First-principles data

Crystal & Symmetry & System & Theory & Remark & Result \\
\hline
low quartz (silica) & - & complex of an oxygen vacancy and an aluminum-for-silicon substitution (VO–AlSi), lowest-energy configuration for each charge state & r2SCAN meta-GGA & not checked against measurements & P_min (q = -1, EF at VBM), lowest principal value of the elastic dipole tensor Pij (P > 0 for expansion) -3.1 eV; intermediate principal component of the defect elastic dipole in charge state -1, Fermi energy at the valence-band maximum, positive for a defect that expands the host 1.6 eV; largest principal elastic dipole component, q = -1, Fermi level referenced to and set at the VBM (positive sign for lattice dilation) 4.1 eV \\
hafnium oxide & Pca21 & complex of the oxygen self-interstitial and a titanium-for-hafnium substitution (O_{i}–Ti_{Hf}), lowest-energy configuration for each charge state & DD-r2SCAN & not checked against measurements & P_min (q = +2, EF at VBM), lowest principal value of the elastic dipole tensor Pij (P > 0 for expansion) -5.2 eV; intermediate principal component of the defect elastic dipole in charge state +2, Fermi energy at the valence-band maximum, positive for a defect that expands the host -0.2 eV; largest principal elastic dipole component, q = +2, Fermi level referenced to and set at the VBM (positive sign for lattice dilation) 15.1 eV \\
cubic indium oxide & - & complex of a fluorine-for-oxygen substitution and a carbon-for-oxygen substitution (FO–CO), lowest-energy configuration for each charge state & r2SCAN meta-GGA & not checked against measurements & P_min (q = -1, EF at VBM), lowest principal value of the elastic dipole tensor Pij (P > 0 for expansion) 9.6 eV; intermediate principal component of the defect elastic dipole in charge state -1, Fermi energy at the valence-band maximum, positive for a defect that expands the host 10.8 eV; largest principal elastic dipole component, q = -1, Fermi level referenced to and set at the VBM (positive sign for lattice dilation) 12.7 eV \\
monoclinic ZrO2 & P21/c & interstitial Be, in the lowest form on its migration path & HSE06 hybrid DFT & not checked against measurements & P_min (q = +2, EF at VBM), lowest principal value of the elastic dipole tensor Pij (P > 0 for expansion) -3.2 eV; intermediate principal component of the defect elastic dipole in charge state +2, Fermi energy at the valence-band maximum, positive for a defect that expands the host 5.4 eV; largest principal elastic dipole component, q = +2, Fermi level referenced to and set at the VBM (positive sign for lattice dilation) 13.2 eV \\
CuAu-I ordered InGaAs2 & P-4m2 & Si on Ga's site next to interstitial H, an ordered alloy, in its lowest form at each charge & r2SCAN meta-GGA & not checked against measurements & algebraically smallest eigenvalue of Pij, the elastic dipole tensor, in the 0 charge state (positive if the crystal expands) -1.1 eV; intermediate eigenvalue of the elastic dipole tensor in charge state 0 (positive for lattice expansion) -0.2 eV; largest eigenvalue of the defect force-dipole tensor at charge 0 (positive when the defect expands the lattice) 0.8 eV \\
3C-silicon carbide & - & complex of an interstitial hydrogen atom and a boron-for-silicon substitution (H_{i}–B_{Si}), lowest-energy configuration for each charge state & r2SCAN meta-GGA & not checked against measurements & algebraically smallest eigenvalue of Pij, the elastic dipole tensor, in the 0 charge state (positive if the crystal expands) -8.0 eV; intermediate eigenvalue of the elastic dipole tensor in charge state 0 (positive for lattice expansion) -8.0 eV; largest eigenvalue of the defect force-dipole tensor at charge 0 (positive when the defect expands the lattice) 10.3 eV \\
α-alumina & - & mercury-for-aluminum substitution (HgAl), lowest-energy configuration for each charge state & r2SCAN meta-GGA & not checked against measurements & P_min (q = -1, EF at VBM), lowest principal value of the elastic dipole tensor Pij (P > 0 for expansion) 11.8 eV; intermediate principal component of the defect elastic dipole in charge state -1, Fermi energy at the valence-band maximum, positive for a defect that expands the host 29.1 eV; largest principal elastic dipole component, q = -1, Fermi level referenced to and set at the VBM (positive sign for lattice dilation) 29.1 eV \\
IGZO & P2/m & tungsten-for-gallium substitution (WGa), cations ordered, energetically most favourable configuration at each charge & r2SCAN meta-GGA & the supercell may bias an open shell's anisotropy; not checked against measurements & P_min (q = +2, EF at VBM), lowest principal value of the elastic dipole tensor Pij (P > 0 for expansion) 7.5 eV; intermediate principal component of the defect elastic dipole in charge state +2, Fermi energy at the valence-band maximum, positive for a defect that expands the host 8.6 eV; largest principal elastic dipole component, q = +2, Fermi level referenced to and set at the VBM (positive sign for lattice dilation) 18.4 eV \\
zinc-blende SiGe & F-43m & interstitial Ni, an ordered alloy, in the lowest form on its migration path & HSE06 hybrid DFT & not checked against measurements & algebraically smallest eigenvalue of Pij, the elastic dipole tensor, in the 0 charge state (positive if the crystal expands) 2.2 eV; intermediate eigenvalue of the elastic dipole tensor in charge state 0 (positive for lattice expansion) 2.2 eV; largest eigenvalue of the defect force-dipole tensor at charge 0 (positive when the defect expands the lattice) 4.3 eV \\
alpha-gallium nitride & - & scandium-for-gallium substitution (ScGa), lowest-energy configuration for each charge state & r2SCAN meta-GGA & not checked against measurements & algebraically smallest eigenvalue of Pij, the elastic dipole tensor, in the 0 charge state (positive if the crystal expands) 5.1 eV; intermediate eigenvalue of the elastic dipole tensor in charge state 0 (positive for lattice expansion) 7.8 eV; largest eigenvalue of the defect force-dipole tensor at charge 0 (positive when the defect expands the lattice) 7.8 eV \\
wurtzite zinc oxide & - & complex of a zinc vacancy and a calcium-for-zinc substitution (VZn–CaZn), in the lowest-energy configuration along its migration path & DFT (PBEsol) & a rival form or path lies close; not checked against measurements & P_min (q = -2, EF at VBM), lowest principal value of the elastic dipole tensor Pij (P > 0 for expansion) -1.4 eV; intermediate principal component of the defect elastic dipole in charge state -2, Fermi energy at the valence-band maximum, positive for a defect that expands the host 8.1 eV; largest principal elastic dipole component, q = -2, Fermi level referenced to and set at the VBM (positive sign for lattice dilation) 8.2 eV \\
wurtzite aluminum nitride & P63mc & interstitial helium atom (He_{i}), in the lowest-energy configuration along its migration path & HSE06 hybrid DFT & not checked against measurements & algebraically smallest eigenvalue of Pij, the elastic dipole tensor, in the 0 charge state (positive if the crystal expands) 3.5 eV; intermediate eigenvalue of the elastic dipole tensor in charge state 0 (positive for lattice expansion) 4.4 eV; largest eigenvalue of the defect force-dipole tensor at charge 0 (positive when the defect expands the lattice) 4.4 eV \\
zinc blende gallium arsenide & - & complex of a gallium vacancy and an oxygen-for-arsenic substitution (VGa–OAs), lowest-energy configuration for each charge state & DD-r2SCAN & - & P_min (q = -2, EF at VBM), lowest principal value of the elastic dipole tensor Pij (P > 0 for expansion) -17.2 eV; intermediate principal component of the defect elastic dipole in charge state -2, Fermi energy at the valence-band maximum, positive for a defect that expands the host -17.2 eV; largest principal elastic dipole component, q = -2, Fermi level referenced to and set at the VBM (positive sign for lattice dilation) -8.8 eV \\
beta-gallium oxide & - & interstitial hydrogen atom (H_{i}), in the lowest-energy configuration along its migration path & HSE06 hybrid DFT & not checked against measurements & P_min (q = +1, EF at VBM), lowest principal value of the elastic dipole tensor Pij (P > 0 for expansion) 2.6 eV; intermediate principal component of the defect elastic dipole in charge state +1, Fermi energy at the valence-band maximum, positive for a defect that expands the host 2.6 eV; largest principal elastic dipole component, q = +1, Fermi level referenced to and set at the VBM (positive sign for lattice dilation) 4.5 eV \\
B20 cobalt monosilicide & - & boron-for-silicon substitution (BSi) & r2SCAN meta-GGA & not checked against measurements & P_min, lowest principal value of the elastic dipole tensor Pij (P > 0 for expansion) -7.2 eV; intermediate eigenvalue of the elastic dipole tensor (positive for lattice expansion) -4.2 eV; P1 (elastic dipole principal values ordered P1 ≥ P2 ≥ P3, positive for dilatation of the crystal) -4.2 eV \\
zinc blende indium phosphide & F-43m & interstitial copper atom (Cu_{i}), in the lowest-energy configuration along its migration path & r2SCAN meta-GGA & this method missed its lab check & P_min (q = +1, EF at VBM), lowest principal value of the elastic dipole tensor Pij (P > 0 for expansion) 3.3 eV; intermediate principal component of the defect elastic dipole in charge state +1, Fermi energy at the valence-band maximum, positive for a defect that expands the host 3.3 eV; largest principal elastic dipole component, q = +1, Fermi level referenced to and set at the VBM (positive sign for lattice dilation) 5.1 eV \\
theta-TaN & P-6m2 & Sc on Ta's site & DFT (PBEsol) & not checked against measurements & P_min, lowest principal value of the elastic dipole tensor Pij (P > 0 for expansion) -1.3 eV; intermediate eigenvalue of the elastic dipole tensor (positive for lattice expansion) 3.2 eV; P1 (elastic dipole principal values ordered P1 ≥ P2 ≥ P3, positive for dilatation of the crystal) 3.2 eV \\
HfSiO4 & I41/amd & vacancy of Si next to interstitial H, in its lowest form at each charge & HSE06 hybrid DFT & not checked against measurements & P_min (q = -3, EF at VBM), lowest principal value of the elastic dipole tensor Pij (P > 0 for expansion) 11.4 eV; intermediate principal component of the defect elastic dipole in charge state -3, Fermi energy at the valence-band maximum, positive for a defect that expands the host 12.5 eV; largest principal elastic dipole component, q = -3, Fermi level referenced to and set at the VBM (positive sign for lattice dilation) 21.1 eV \\
diamond cubic silicon & Fd-3m & complex of an interstitial oxygen atom and an interstitial lithium atom (O_{i}–Li_{i}), lowest-energy configuration for each charge state & HSE06 hybrid DFT & - & P_min (q = +1, EF at VBM), lowest principal value of the elastic dipole tensor Pij (P > 0 for expansion) 5.9 eV; intermediate principal component of the defect elastic dipole in charge state +1, Fermi energy at the valence-band maximum, positive for a defect that expands the host 6.2 eV; largest principal elastic dipole component, q = +1, Fermi level referenced to and set at the VBM (positive sign for lattice dilation) 20.0 eV \\
hexagonal lanthanum oxide & - & strontium-for-lanthanum substitution (SrLa), lowest-energy configuration for each charge state & HSE06 hybrid DFT & not checked against measurements & P_min (q = -1, EF at VBM), lowest principal value of the elastic dipole tensor Pij (P > 0 for expansion) 1.0 eV; intermediate principal component of the defect elastic dipole in charge state -1, Fermi energy at the valence-band maximum, positive for a defect that expands the host 3.0 eV; largest principal elastic dipole component, q = -1, Fermi level referenced to and set at the VBM (positive sign for lattice dilation) 3.0 eV \\
HfZrO4 & Pc & Al on Zr's site next to N on O's site, an ordered alloy, in its lowest form at each charge & HSE06 hybrid DFT & the supercell may bias an open shell's anisotropy; not checked against measurements & P_min (q = +3, EF at VBM), lowest principal value of the elastic dipole tensor Pij (P > 0 for expansion) -1.5 eV; intermediate principal component of the defect elastic dipole in charge state +3, Fermi energy at the valence-band maximum, positive for a defect that expands the host 2.0 eV; largest principal elastic dipole component, q = +3, Fermi level referenced to and set at the VBM (positive sign for lattice dilation) 7.6 eV \\
face-centered cubic rhodium & - & nickel-vacancy complex (VRh–NiRh), in the lowest-energy configuration along its migration path & r2SCAN meta-GGA & the same calculation in PBEsol missed its lab check & P_min, lowest principal value of the elastic dipole tensor Pij (P > 0 for expansion) -13.1 eV; intermediate eigenvalue of the elastic dipole tensor (positive for lattice expansion) -13.0 eV; P1 (elastic dipole principal values ordered P1 ≥ P2 ≥ P3, positive for dilatation of the crystal) -11.5 eV \\
disilicon dinitride oxide & Cmc21 & oxygen vacancy (VO), lowest-energy configuration for each charge state & DD-r2SCAN & the supercell may bias an open shell's anisotropy; not checked against measurements & P_min (q = -1, EF at VBM), lowest principal value of the elastic dipole tensor Pij (P > 0 for expansion) -14.5 eV; intermediate principal component of the defect elastic dipole in charge state -1, Fermi energy at the valence-band maximum, positive for a defect that expands the host -2.7 eV; largest principal elastic dipole component, q = -1, Fermi level referenced to and set at the VBM (positive sign for lattice dilation) -0.1 eV \\
diamond (carbon) & - & arsenic-vacancy complex (VC–AsC), lowest-energy configuration for each charge state & DD-r2SCAN & - & P_min (q = +1, EF at VBM), lowest principal value of the elastic dipole tensor Pij (P > 0 for expansion) -15.2 eV; intermediate principal component of the defect elastic dipole in charge state +1, Fermi energy at the valence-band maximum, positive for a defect that expands the host 31.0 eV; largest principal elastic dipole component, q = +1, Fermi level referenced to and set at the VBM (positive sign for lattice dilation) 31.0 eV \\